Relaxed structures from a DFT study of an adatom of Ni on free-standing monolayer GaTe

They can include metastable forms and reference structures, such as a clean host or a free molecule. Learned potentials proposed many of the starting structures, and made any amorphous part.

A slab (Ga72NiTe72, charge +2, net moment 2 μB), relaxed in r2SCAN+rVV10:
145
Lattice="24.3866 0 0 -12.1933 21.1194 0 0 0 21" pbc="T T F"
Te 4.064 2.343 7.736
Te 8.121 2.34 7.743
Te 12.188 2.336 7.746
Te 16.255 2.342 7.74
Te -0.007 2.414 7.656
Te 20.308 2.351 7.723
Te -2.041 5.876 7.731
Te 2.036 5.869 7.743
Te 6.089 5.858 7.744
Te 18.287 5.863 7.732
Te -4.07 9.385 7.722
Te 0.002 9.382 7.748
Te 4.071 9.381 7.738
Te 8.118 9.383 7.748
Te 16.261 9.385 7.737
Te -6.098 12.898 7.722
Te 6.106 12.903 7.741
Te 10.158 12.902 7.742
Te 14.224 12.901 7.733
Te -8.123 16.409 7.731
Te -4.065 16.426 7.75
Te 12.192 16.408 7.723
Te -10.103 19.901 7.656
Te -6.09 19.944 7.744
Te 10.117 19.918 7.689
Te -2.031 19.95 7.739
Te 2.037 19.952 7.743
Te 10.148 5.856 7.774
Te 14.225 5.857 7.769
Te 12.188 9.385 7.772
Te -2.036 12.901 7.777
Te 2.046 12.902 7.784
Te 0.006 16.435 7.786
Te 4.079 16.431 7.761
Te 8.137 16.422 7.751
Te 6.1 19.951 7.751
Ga 0.019 0.008 8.7
Ga 8.135 -0.001 9.008
Ga 16.257 0.004 9.012
Ga 20.32 0.017 8.994
Ga 2.031 3.519 8.98
Ga 6.097 3.516 9.007
Ga 10.155 3.499 9.008
Ga 14.221 3.501 9.005
Ga 18.278 3.524 8.999
Ga 22.334 3.528 8.971
Ga -0.004 7.033 8.997
Ga 4.069 7.042 9.008
Ga 8.11 7.039 9.008
Ga 12.188 7.032 9.001
Ga 16.265 7.043 8.997
Ga 20.309 7.047 8.994
Ga -2.042 10.536 8.999
Ga 2.042 10.538 9.006
Ga -6.093 10.558 8.996
Ga 6.092 10.56 9.012
Ga 10.145 10.561 9.005
Ga 14.236 10.56 8.997
Ga -4.087 14.078 8.999
Ga 0.003 14.077 9.001
Ga 4.092 14.083 9.01
Ga 8.133 14.073 9.012
Ga 12.194 14.064 8.999
Ga 16.261 14.061 8.994
Ga -6.103 17.595 8.997
Ga -2.044 17.614 9.005
Ga 2.052 17.617 9.01
Ga 6.113 17.606 9.01
Ga 10.177 17.586 8.995
Ga 14.225 17.573 8.971
Ga -8.128 21.115 8.98
Ga 0.001 21.113 9.012
Ga 0.081 0.041 11.103
Ga 4.089 0.027 11.414
Ga 8.134 -0.001 11.434
Ga 16.26 0.006 11.438
Ga 20.307 0.058 11.426
Ga 2.07 3.524 11.414
Ga 6.105 3.521 11.436
Ga 10.155 3.498 11.438
Ga 14.217 3.502 11.435
Ga 18.261 3.534 11.428
Ga 22.265 3.563 11.402
Ga -0.006 7.033 11.422
Ga 4.068 7.041 11.434
Ga 8.11 7.039 11.439
Ga 12.187 7.031 11.438
Ga 16.262 7.045 11.428
Ga 20.303 7.057 11.42
Ga -2.042 10.537 11.431
Ga 2.042 10.538 11.437
Ga -6.094 10.558 11.422
Ga 6.093 10.56 11.438
Ga 10.144 10.557 11.435
Ga 14.236 10.556 11.428
Ga 12.194 14.044 11.428
Ga -4.086 14.077 11.431
Ga 0.004 14.077 11.442
Ga 4.093 14.085 11.442
Ga 8.135 14.074 11.438
Ga 16.266 14.05 11.42
Ga 14.22 17.497 11.402
Ga -6.104 17.593 11.422
Ga -2.043 17.614 11.437
Ga 2.055 17.617 11.442
Ga 6.12 17.61 11.435
Ga 10.205 17.553 11.426
Ga 0.001 21.114 11.438
Te 4.058 2.34 12.705
Te 8.12 2.337 12.706
Te 12.188 2.337 12.702
Te 16.252 2.347 12.703
Te -0.054 2.445 12.706
Te 20.298 2.37 12.712
Te -2.053 5.884 12.682
Te 2.026 5.858 12.686
Te 6.086 5.859 12.705
Te 10.149 5.856 12.672
Te 14.227 5.86 12.667
Te 18.286 5.872 12.693
Te -4.074 9.387 12.7
Te -0.001 9.376 12.684
Te 4.067 9.379 12.71
Te 8.12 9.382 12.7
Te 12.191 9.386 12.664
Te 16.263 9.386 12.687
Te -6.099 12.893 12.701
Te -2.039 12.899 12.658
Te 2.045 12.901 12.663
Te 6.108 12.905 12.711
Te 10.161 12.897 12.702
Te 14.231 12.896 12.692
Te -8.122 16.395 12.683
Te -4.072 16.426 12.683
Te 0.005 16.434 12.661
Te 4.085 16.435 12.691
Te 8.151 16.432 12.695
Te 12.204 16.39 12.712
Te -10.101 19.846 12.707
Te -6.105 19.941 12.686
Te -2.034 19.948 12.708
Te 10.143 19.933 12.693
Te 2.039 19.953 12.709
Te 6.116 19.958 12.695
Ni 0.054 0.03 13.344

A slab (Ga72NiTe72, charge +2, net moment 2 μB), relaxed in r2SCAN+rVV10:
145
Lattice="24.3866 0 0 -12.1933 21.1194 0 0 0 21" pbc="T T F"
Te 0 2.402 7.492
Te -8.08 16.398 7.491
Te 8.081 16.398 7.492
Te 12.193 16.404 7.484
Te -10.142 19.956 7.485
Te 10.143 19.956 7.484
Te 12.194 2.349 7.597
Te 4.076 2.361 7.592
Te 8.138 2.352 7.596
Te 16.249 2.352 7.596
Te 20.311 2.361 7.591
Te -2.038 5.885 7.571
Te 2.038 5.885 7.571
Te 6.102 5.871 7.589
Te 10.164 5.865 7.597
Te 14.224 5.865 7.598
Te 18.286 5.871 7.589
Te -4.064 9.386 7.583
Te 0 9.391 7.577
Te 4.065 9.386 7.583
Te 8.128 9.379 7.588
Te 12.194 9.375 7.596
Te 16.26 9.379 7.589
Te -6.082 12.891 7.571
Te -2.027 12.903 7.577
Te 2.028 12.903 7.577
Te 6.083 12.891 7.57
Te 10.154 12.888 7.591
Te 14.233 12.888 7.591
Te -4.045 16.421 7.571
Te 0 16.426 7.583
Te 4.045 16.421 7.57
Te -6.078 19.948 7.592
Te -2.025 19.948 7.589
Te 2.026 19.948 7.588
Te 6.078 19.948 7.591
Ga 0 0.039 8.668
Ga -10.127 17.579 8.667
Ga 10.127 17.58 8.668
Ga -2.024 3.543 8.811
Ga 2.025 3.543 8.811
Ga -4.069 7.047 8.849
Ga 4.07 7.047 8.849
Ga 0 7.051 8.837
Ga -6.092 10.551 8.849
Ga -2.03 10.56 8.845
Ga 2.031 10.56 8.845
Ga 6.093 10.551 8.849
Ga -8.104 14.075 8.811
Ga -4.054 14.073 8.837
Ga 0 14.077 8.845
Ga 4.055 14.073 8.837
Ga 8.105 14.074 8.811
Ga 12.194 14.092 8.776
Ga -6.08 17.581 8.811
Ga -2.023 17.6 8.849
Ga 2.024 17.6 8.849
Ga 6.081 17.581 8.811
Ga -8.139 21.113 8.777
Ga 8.14 21.113 8.776
Ga 8.153 0.009 8.853
Ga 12.194 0.006 8.859
Ga 16.235 0.009 8.853
Ga 6.117 3.535 8.853
Ga 10.17 3.524 8.864
Ga 14.218 3.524 8.864
Ga 18.27 3.535 8.853
Ga 8.134 7.036 8.859
Ga 12.194 7.03 8.864
Ga 16.253 7.036 8.859
Ga 10.158 10.534 8.852
Ga 14.229 10.534 8.852
Ga 0 0.104 11.082
Ga -10.07 17.546 11.082
Ga 10.071 17.547 11.082
Ga 4.238 0.099 11.214
Ga 20.15 0.099 11.213
Ga -2.031 3.546 11.239
Ga 2.032 3.546 11.239
Ga 12.194 13.88 11.212
Ga -8.105 14.067 11.238
Ga 8.106 14.067 11.238
Ga -6.074 17.585 11.238
Ga 6.075 17.585 11.238
Ga 8.172 0.017 11.281
Ga 12.194 0.007 11.287
Ga 16.216 0.017 11.281
Ga 6.134 3.548 11.281
Ga 10.173 3.526 11.292
Ga 14.214 3.526 11.292
Ga 18.254 3.548 11.281
Ga -4.068 7.046 11.276
Ga 0.001 7.05 11.264
Ga 4.069 7.046 11.276
Ga 8.136 7.036 11.287
Ga 12.194 7.026 11.292
Ga 16.252 7.036 11.287
Ga 10.155 10.513 11.28
Ga 14.232 10.513 11.281
Ga -6.092 10.552 11.276
Ga -2.03 10.56 11.272
Ga 2.031 10.56 11.272
Ga 6.093 10.552 11.275
Ga -4.055 14.074 11.264
Ga 0 14.077 11.272
Ga 4.056 14.074 11.264
Ga -2.024 17.599 11.276
Ga 2.025 17.599 11.275
Te 12.194 16.498 12.371
Te -10.223 19.91 12.37
Te 10.224 19.91 12.372
Te 0.001 2.332 12.495
Te 4.058 2.364 12.527
Te 20.33 2.364 12.527
Te -2.028 5.863 12.529
Te 2.029 5.863 12.529
Te -4.06 9.388 12.542
Te 0.001 9.385 12.537
Te 4.061 9.388 12.542
Te -6.097 12.911 12.529
Te -2.032 12.906 12.537
Te 2.033 12.906 12.537
Te 6.098 12.911 12.529
Te 10.143 12.903 12.526
Te 14.245 12.903 12.526
Te -8.141 16.433 12.495
Te -4.069 16.424 12.529
Te 0 16.422 12.542
Te 4.069 16.424 12.529
Te 8.141 16.433 12.494
Te -6.084 19.931 12.527
Te 6.086 19.931 12.526
Te 8.133 2.349 12.556
Te 12.194 2.345 12.561
Te 16.254 2.348 12.556
Te 6.095 5.875 12.556
Te 10.16 5.867 12.561
Te 14.227 5.867 12.561
Te 18.293 5.875 12.556
Te 8.121 9.384 12.556
Te 12.194 9.382 12.556
Te 16.267 9.384 12.556
Te -2.025 19.939 12.556
Te 2.027 19.939 12.555
Ni 12.195 18.772 13.516

A slab (Ga72NiTe72, charge +2, net moment 2 μB), relaxed in r2SCAN+rVV10:
145
Lattice="24.3866 0 0 -12.1933 21.1194 0 0 0 21" pbc="T T F"
Te 4.063 2.343 7.734
Te 8.12 2.339 7.739
Te 12.188 2.336 7.741
Te 16.255 2.342 7.736
Te -0.008 2.413 7.655
Te 20.309 2.35 7.722
Te -2.041 5.875 7.729
Te 2.036 5.868 7.741
Te 6.088 5.858 7.74
Te 18.287 5.863 7.73
Te -4.07 9.384 7.719
Te 0.002 9.381 7.745
Te 4.071 9.381 7.734
Te 8.118 9.382 7.744
Te 16.261 9.385 7.734
Te -6.099 12.898 7.719
Te 6.107 12.903 7.738
Te 10.158 12.903 7.739
Te 14.224 12.901 7.731
Te -8.123 16.409 7.729
Te -4.066 16.426 7.747
Te 8.138 16.422 7.749
Te 12.192 16.408 7.722
Te -10.104 19.901 7.655
Te -6.091 19.944 7.741
Te 10.118 19.918 7.689
Te -2.031 19.95 7.736
Te 2.037 19.953 7.74
Te 6.101 19.951 7.749
Te 10.148 5.855 7.77
Te 14.225 5.856 7.766
Te 12.188 9.385 7.769
Te -2.037 12.9 7.773
Te 2.046 12.901 7.78
Te 0.006 16.435 7.783
Te 4.079 16.431 7.758
Ga 0.019 0.007 8.701
Ga 8.134 -0.001 9.005
Ga 16.258 0.004 9.009
Ga 20.321 0.017 8.993
Ga 2.031 3.518 8.979
Ga 6.096 3.516 9.004
Ga 10.155 3.498 9.004
Ga 14.221 3.5 9.001
Ga 18.278 3.523 8.997
Ga 22.334 3.528 8.971
Ga -0.004 7.033 8.995
Ga 4.068 7.041 9.005
Ga 8.11 7.039 9.004
Ga 12.187 7.032 8.996
Ga 16.266 7.042 8.994
Ga 20.31 7.047 8.992
Ga -2.042 10.536 8.995
Ga 2.041 10.537 9.001
Ga -6.093 10.558 8.993
Ga 6.092 10.56 9.008
Ga 10.144 10.561 9.001
Ga 14.236 10.56 8.994
Ga -4.087 14.077 8.995
Ga 0.002 14.076 8.997
Ga 4.092 14.082 9.006
Ga 8.133 14.073 9.009
Ga 12.194 14.064 8.998
Ga 16.261 14.06 8.993
Ga -6.103 17.595 8.995
Ga -2.045 17.614 9.001
Ga 2.052 17.617 9.005
Ga 6.114 17.606 9.008
Ga 10.178 17.585 8.994
Ga 14.225 17.573 8.971
Ga -8.128 21.115 8.979
Ga 0.001 21.113 9.007
Ga 0.082 0.042 11.103
Ga 4.088 0.027 11.412
Ga 8.133 -0.002 11.431
Ga 16.26 0.006 11.435
Ga 20.307 0.057 11.425
Ga 2.069 3.522 11.412
Ga 6.104 3.52 11.433
Ga 10.154 3.498 11.434
Ga 14.217 3.501 11.431
Ga 18.261 3.533 11.426
Ga 22.266 3.562 11.401
Ga -0.006 7.033 11.419
Ga 4.067 7.041 11.431
Ga 8.11 7.039 11.434
Ga 12.186 7.031 11.434
Ga 16.262 7.044 11.424
Ga 20.303 7.057 11.417
Ga -2.042 10.536 11.427
Ga 2.041 10.537 11.433
Ga -6.093 10.558 11.42
Ga 6.092 10.559 11.435
Ga 10.143 10.557 11.432
Ga 14.236 10.556 11.425
Ga 12.193 14.044 11.427
Ga -4.086 14.077 11.427
Ga 0.003 14.077 11.438
Ga 4.093 14.084 11.438
Ga 8.136 14.074 11.435
Ga 16.267 14.05 11.418
Ga 14.22 17.497 11.401
Ga -6.104 17.593 11.42
Ga -2.044 17.614 11.434
Ga 2.054 17.618 11.438
Ga 6.12 17.61 11.433
Ga 10.206 17.553 11.426
Ga 0.001 21.114 11.434
Te 4.057 2.339 12.703
Te 8.12 2.337 12.702
Te 12.187 2.337 12.698
Te 16.252 2.347 12.7
Te -0.055 2.444 12.706
Te 20.298 2.37 12.711
Te -2.053 5.884 12.68
Te 2.026 5.857 12.683
Te 6.086 5.858 12.701
Te 10.149 5.856 12.667
Te 14.227 5.859 12.662
Te 18.286 5.872 12.689
Te -4.074 9.386 12.698
Te -0.001 9.376 12.681
Te 4.067 9.379 12.706
Te 8.119 9.381 12.696
Te 12.191 9.385 12.66
Te 16.263 9.385 12.683
Te -6.098 12.893 12.698
Te -2.039 12.898 12.654
Te 2.044 12.901 12.659
Te 6.108 12.904 12.707
Te 10.161 12.897 12.699
Te 14.231 12.895 12.689
Te -8.122 16.395 12.681
Te -4.072 16.425 12.68
Te 0.005 16.434 12.656
Te 4.085 16.434 12.686
Te 8.151 16.432 12.694
Te 12.204 16.389 12.711
Te -10.101 19.845 12.706
Te -6.105 19.941 12.683
Te -2.034 19.948 12.704
Te 10.143 19.933 12.693
Te 2.039 19.953 12.705
Te 6.115 19.958 12.693
Ni 0.052 0.028 13.345

A slab (Ga72NiTe72), relaxed in r2SCAN+rVV10:
145
Lattice="24.3866 0 0 -12.1933 21.1194 0 0 0 21" pbc="T T F"
Te 0 2.443 7.768
Te -10.078 19.9 7.771
Te 10.079 19.901 7.772
Te 4.061 2.343 7.908
Te 12.193 2.348 7.884
Te 20.326 2.344 7.907
Te 8.128 2.35 7.884
Te 16.259 2.35 7.885
Te -2.037 5.863 7.91
Te 2.037 5.863 7.909
Te 6.098 5.864 7.884
Te 10.162 5.868 7.883
Te 14.225 5.868 7.883
Te 18.289 5.864 7.885
Te -4.064 9.388 7.878
Te 0 9.385 7.88
Te 4.065 9.388 7.878
Te 8.129 9.387 7.884
Te 12.194 9.386 7.883
Te 16.258 9.387 7.884
Te -6.095 12.907 7.878
Te -2.032 12.906 7.883
Te 2.033 12.906 7.883
Te 6.096 12.907 7.878
Te 10.164 12.907 7.885
Te 14.223 12.908 7.885
Te -8.134 16.427 7.913
Te -4.064 16.427 7.879
Te 0 16.428 7.883
Te 4.064 16.427 7.879
Te 8.134 16.427 7.912
Te 12.194 16.431 7.906
Te -2.031 19.946 7.879
Te 2.032 19.946 7.879
Te -6.097 19.952 7.911
Te 6.098 19.953 7.911
Ga 0.001 0.002 8.719
Ga 8.142 0.007 9.148
Ga 12.193 -0.001 9.14
Ga 16.246 0.007 9.148
Ga 10.161 3.523 9.143
Ga 14.225 3.523 9.143
Ga 4.076 7.048 9.148
Ga 8.13 7.039 9.143
Ga 12.193 7.041 9.143
Ga 16.256 7.04 9.143
Ga 20.312 7.048 9.148
Ga -6.095 10.562 9.14
Ga -2.032 10.559 9.141
Ga 2.033 10.559 9.141
Ga 6.096 10.562 9.14
Ga 10.163 10.559 9.143
Ga 14.225 10.56 9.143
Ga -4.065 14.081 9.141
Ga 0 14.08 9.14
Ga 4.066 14.081 9.141
Ga 8.128 14.068 9.148
Ga 16.26 14.067 9.149
Ga -2.033 17.601 9.142
Ga 2.034 17.601 9.141
Ga 20.332 -0.001 9.172
Ga -2.026 3.511 9.169
Ga 2.027 3.512 9.169
Ga 6.102 3.523 9.153
Ga 18.285 3.523 9.154
Ga 0.001 7.047 9.152
Ga 12.194 14.075 9.153
Ga -10.167 17.612 9.172
Ga -6.087 17.596 9.154
Ga 6.087 17.596 9.153
Ga 10.168 17.61 9.17
Ga -8.138 21.117 9.173
Ga 0.001 0.005 11.112
Ga 8.144 0.003 11.572
Ga 12.194 -0.002 11.567
Ga 16.245 0.003 11.571
Ga -2.009 3.499 11.609
Ga 2.009 3.501 11.609
Ga 6.098 3.52 11.579
Ga 10.161 3.522 11.57
Ga 14.226 3.522 11.57
Ga 18.289 3.521 11.579
Ga 0.001 7.048 11.575
Ga 8.13 7.039 11.569
Ga 12.193 7.041 11.568
Ga 16.257 7.04 11.57
Ga -4.072 7.051 11.571
Ga 4.073 7.051 11.571
Ga -6.094 10.562 11.567
Ga -2.032 10.56 11.568
Ga 2.032 10.56 11.568
Ga 6.095 10.562 11.566
Ga 10.162 10.56 11.569
Ga 14.225 10.56 11.569
Ga -8.123 14.069 11.572
Ga -4.064 14.08 11.568
Ga 0 14.08 11.566
Ga 4.065 14.08 11.568
Ga 8.124 14.069 11.571
Ga 12.194 14.079 11.579
Ga -10.169 17.632 11.612
Ga -6.087 17.596 11.577
Ga -2.033 17.6 11.568
Ga 2.033 17.6 11.568
Ga 6.087 17.595 11.575
Ga 10.167 17.632 11.609
Ga -8.159 21.105 11.613
Ga 8.158 21.108 11.611
Te 4.065 2.347 12.838
Te 8.133 2.348 12.833
Te 12.193 2.346 12.825
Te 16.254 2.348 12.833
Te 20.321 2.347 12.839
Te -2.041 5.878 12.817
Te 2.042 5.879 12.818
Te 6.099 5.869 12.833
Te 10.163 5.868 12.828
Te 14.224 5.868 12.829
Te 18.288 5.87 12.833
Te -4.066 9.394 12.831
Te 0 9.392 12.832
Te 4.067 9.394 12.831
Te 8.128 9.387 12.825
Te 12.194 9.386 12.828
Te 16.259 9.388 12.825
Te -6.09 12.902 12.832
Te -2.031 12.906 12.824
Te 2.032 12.906 12.824
Te 6.092 12.902 12.831
Te 10.16 12.903 12.832
Te 14.228 12.903 12.833
Te -8.123 16.413 12.816
Te -4.057 16.422 12.835
Te 0 16.426 12.824
Te 4.057 16.422 12.834
Te 8.123 16.413 12.816
Te 12.192 16.425 12.841
Te -6.078 19.949 12.818
Te -2.024 19.945 12.831
Te 2.026 19.945 12.831
Te 6.08 19.948 12.817
Te 0 2.436 12.974
Te -10.08 19.898 12.985
Te 10.082 19.901 12.979
Ni -12.191 21.115 13.232

A slab (Ga72NiTe72, net moment 2 μB), relaxed in r2SCAN+rVV10:
145
Lattice="24.3866 0 0 -12.1933 21.1194 0 0 0 21" pbc="T T F"
Te -0.017 2.432 7.838
Te -10.097 19.89 7.841
Te 4.048 2.339 8.045
Te 8.119 2.346 8.006
Te 12.186 2.345 8.008
Te 16.252 2.345 8.006
Te 20.313 2.343 8.023
Te -2.046 5.876 8.014
Te 2.034 5.872 8.029
Te 6.09 5.861 8.005
Te 10.152 5.863 8.006
Te 14.215 5.863 8
Te 18.278 5.865 7.992
Te -4.067 9.393 7.986
Te -0.001 9.396 7.992
Te 4.064 9.392 8
Te 8.122 9.383 8.008
Te 12.184 9.381 8
Te 16.252 9.384 7.996
Te -6.094 12.903 7.986
Te -2.03 12.91 8
Te 2.037 12.912 8.007
Te 6.098 12.911 8.009
Te 10.156 12.904 8.006
Te 14.217 12.899 7.993
Te -8.128 16.412 8.013
Te -4.058 16.424 7.992
Te 0.006 16.43 8.006
Te 4.073 16.433 8.014
Te 8.138 16.434 8.033
Te 12.184 16.422 8.023
Te -6.092 19.947 8.028
Te -2.029 19.945 8.001
Te 2.036 19.948 8.009
Te 10.124 19.926 8.015
Te 6.106 19.953 8.033
Ga 0.049 0.03 9.011
Ga -2.015 3.51 9.239
Ga 18.287 10.56 9.25
Ga -10.162 17.619 9.24
Ga 8.139 0.002 9.267
Ga 16.254 0.004 9.276
Ga 20.319 0.01 9.313
Ga 1.979 3.49 9.255
Ga 6.095 3.52 9.276
Ga 10.152 3.518 9.266
Ga 14.219 3.519 9.264
Ga 18.278 3.528 9.267
Ga 8.121 7.036 9.266
Ga 12.185 7.037 9.262
Ga 16.248 7.038 9.256
Ga -0.006 7.056 9.258
Ga 4.07 7.051 9.266
Ga 20.3 7.054 9.252
Ga -2.036 10.561 9.254
Ga 2.031 10.563 9.261
Ga 6.093 10.564 9.266
Ga 10.156 10.557 9.264
Ga 14.218 10.555 9.256
Ga -4.067 14.079 9.254
Ga 0.001 14.082 9.262
Ga 4.067 14.085 9.27
Ga 8.129 14.078 9.275
Ga 12.192 14.067 9.268
Ga 16.257 14.057 9.252
Ga -6.088 17.589 9.259
Ga -2.032 17.599 9.261
Ga 2.037 17.602 9.27
Ga 6.099 17.603 9.288
Ga 10.168 17.593 9.313
Ga -8.182 21.091 9.254
Ga 0 21.117 9.266
Ga 1.129 0.655 11.121
Ga 8.136 -0.001 11.689
Ga 16.258 0.001 11.701
Ga 20.361 0.003 11.74
Ga 1.996 3.47 11.703
Ga 6.1 3.523 11.701
Ga 10.153 3.517 11.693
Ga 14.219 3.52 11.69
Ga 18.272 3.529 11.692
Ga 22.33 3.533 11.676
Ga 4.065 7.05 11.689
Ga 8.121 7.036 11.693
Ga 12.185 7.037 11.688
Ga 16.247 7.039 11.682
Ga -0.008 7.057 11.681
Ga 20.294 7.063 11.674
Ga -2.036 10.562 11.681
Ga 2.029 10.563 11.688
Ga 6.091 10.563 11.692
Ga 10.155 10.556 11.69
Ga 14.218 10.553 11.682
Ga 18.287 10.559 11.676
Ga 16.263 14.046 11.674
Ga -4.066 14.078 11.682
Ga 0.001 14.082 11.688
Ga 4.067 14.085 11.697
Ga 8.128 14.082 11.7
Ga 12.191 14.062 11.693
Ga -6.087 17.587 11.681
Ga -2.032 17.598 11.689
Ga 2.037 17.601 11.697
Ga 6.105 17.606 11.713
Ga 10.183 17.633 11.741
Ga 14.224 17.572 11.677
Ga -8.192 21.116 11.702
Ga -0.002 21.116 11.693
Te 12.187 2.345 12.949
Te -2.059 5.892 12.915
Te 2.026 5.875 12.922
Te 14.218 5.867 12.946
Te 18.278 5.877 12.947
Te -4.072 9.398 12.944
Te -0.005 9.395 12.949
Te 8.122 9.384 12.949
Te 12.188 9.382 12.946
Te 16.255 9.386 12.937
Te -6.092 12.896 12.944
Te -2.034 12.907 12.94
Te 2.031 12.909 12.948
Te 14.227 12.893 12.947
Te -8.121 16.392 12.916
Te -4.061 16.42 12.949
Te 0 16.427 12.949
Te -6.095 19.94 12.923
Te 4.057 2.344 12.956
Te 8.125 2.341 12.959
Te 16.248 2.351 12.956
Te 20.312 2.371 12.953
Te 6.088 5.868 12.959
Te 10.154 5.864 12.95
Te 4.059 9.391 12.954
Te 6.095 12.906 12.956
Te 10.158 12.898 12.956
Te 4.066 16.429 12.961
Te 8.136 16.422 12.963
Te 12.208 16.406 12.954
Te -2.033 19.942 12.954
Te 2.029 19.947 12.956
Te 10.131 19.93 13.039
Te 6.095 19.957 12.963
Ni 0.085 0.052 13.102
Te -0.083 2.524 13.162
Te -10.053 19.788 13.158

A slab (Ga72NiTe72, charge +1, net moment 1 μB), relaxed in r2SCAN+rVV10:
145
Lattice="24.3866 0 0 -12.1933 21.1194 0 0 0 21" pbc="T T F"
Te 20.321 2.35 7.749
Te 0.007 2.424 7.663
Te 4.081 2.357 7.736
Te 2.042 5.887 7.746
Te 6.107 5.873 7.742
Te 10.17 5.867 7.748
Te -0.002 9.398 7.745
Te 4.065 9.397 7.738
Te 8.132 9.387 7.743
Te 12.199 9.382 7.748
Te 6.091 12.904 7.739
Te 10.162 12.898 7.744
Te 4.055 16.426 7.745
Te 8.118 16.412 7.746
Te 12.194 16.409 7.736
Te -10.114 19.921 7.699
Te 10.101 19.905 7.669
Te 12.199 2.347 7.755
Te 16.26 2.348 7.754
Te 8.138 2.351 7.751
Te -2.036 5.88 7.757
Te 14.23 5.866 7.753
Te 18.291 5.867 7.754
Te -4.066 9.394 7.752
Te 16.262 9.385 7.755
Te -6.098 12.91 7.756
Te -2.038 12.913 7.755
Te 2.027 12.912 7.75
Te 14.228 12.899 7.751
Te -8.133 16.425 7.765
Te -4.069 16.431 7.754
Te -0.007 16.431 7.755
Te -2.034 19.949 7.756
Te 2.027 19.947 7.753
Te 6.086 19.945 7.758
Te -6.095 19.953 7.766
Ga 24.37 0.014 8.699
Ga 4.071 0.021 9.003
Ga 8.139 0.011 9.019
Ga 12.192 0.004 9.018
Ga 16.243 0.005 9.016
Ga 20.315 0 8.99
Ga -2.033 3.529 8.988
Ga 2.054 3.538 8.978
Ga 6.116 3.534 9.007
Ga 10.171 3.526 9.014
Ga 14.226 3.524 9.017
Ga 18.283 3.526 9.014
Ga 8.141 7.044 9.007
Ga 12.199 7.039 9.013
Ga 16.257 7.04 9.017
Ga -4.075 7.054 9.015
Ga 0.004 7.059 9.005
Ga 4.084 7.059 9.002
Ga -6.098 10.563 9.018
Ga -2.034 10.568 9.014
Ga 2.034 10.566 9.008
Ga 6.1 10.56 9.004
Ga 10.165 10.55 9.007
Ga 14.227 10.551 9.014
Ga -4.068 14.085 9.018
Ga -0.004 14.084 9.014
Ga 4.062 14.079 9.008
Ga 8.125 14.058 9.003
Ga 12.193 14.058 9.008
Ga 16.255 14.069 9.019
Ga -6.094 17.6 9.018
Ga -2.036 17.603 9.018
Ga 2.026 17.601 9.014
Ga 6.084 17.59 9.006
Ga 10.159 17.572 8.982
Ga 14.212 17.585 9.004
Ga 24.309 0.05 11.1
Ga 8.136 0.012 11.445
Ga 12.192 0.004 11.445
Ga 16.244 0.005 11.441
Ga 20.294 0.03 11.423
Ga 4.082 0.06 11.434
Ga 6.134 3.544 11.435
Ga 10.175 3.528 11.44
Ga 14.226 3.524 11.443
Ga 18.275 3.53 11.442
Ga 22.316 3.534 11.421
Ga 2.123 3.572 11.408
Ga 8.144 7.046 11.434
Ga 12.2 7.039 11.44
Ga 16.257 7.04 11.444
Ga -4.074 7.054 11.44
Ga 0.006 7.059 11.428
Ga 4.091 7.069 11.427
Ga 10.165 10.546 11.434
Ga 14.228 10.547 11.441
Ga -6.099 10.563 11.445
Ga -2.034 10.568 11.441
Ga 2.034 10.566 11.435
Ga 6.1 10.56 11.43
Ga 8.119 14.048 11.428
Ga 12.193 14.038 11.436
Ga -4.069 14.087 11.445
Ga -0.004 14.085 11.44
Ga 4.062 14.079 11.435
Ga 16.253 14.071 11.445
Ga 10.163 17.497 11.412
Ga -6.1 17.604 11.441
Ga -2.038 17.604 11.445
Ga 2.026 17.6 11.441
Ga 6.085 17.588 11.43
Ga 14.186 17.555 11.435
Te 12.199 2.348 12.707
Te 16.261 2.346 12.708
Te 20.328 2.347 12.707
Te 4.09 2.377 12.713
Te 8.141 2.356 12.707
Te 0.055 2.452 12.713
Te -2.026 5.869 12.686
Te 2.053 5.895 12.682
Te 6.107 5.881 12.697
Te 10.168 5.87 12.703
Te 14.23 5.866 12.707
Te 18.295 5.868 12.708
Te -4.062 9.392 12.708
Te 0.001 9.393 12.701
Te 4.069 9.399 12.699
Te 8.13 9.387 12.696
Te 12.195 9.382 12.703
Te 16.261 9.383 12.707
Te -6.099 12.911 12.709
Te -2.036 12.913 12.704
Te 2.03 12.91 12.698
Te 6.09 12.899 12.699
Te 10.155 12.892 12.698
Te 14.226 12.894 12.707
Te -8.145 16.435 12.696
Te -4.075 16.435 12.71
Te -0.005 16.43 12.704
Te 4.061 16.426 12.701
Te 8.116 16.398 12.685
Te 12.183 16.39 12.716
Te 10.102 19.849 12.71
Te -10.145 19.937 12.699
Te -2.036 19.949 12.709
Te 2.031 19.945 12.708
Te 6.101 19.943 12.688
Te -6.112 19.96 12.695
Ni 24.33 0.036 13.337
